DFT results

Compound; Functional; Remark; Diffusion barrier of the Al_IrV_Ir pair along [1-10] [eV]; Diffusion barrier of the Al_IrV_Ir pair along [11-2] [eV]
diffusive transport of aluminum along the Σ3[1-10](111) symmetric tilt GB in iridium (fcc); DFT (r2SCAN); this method missed its lab check; 2.45; 2.45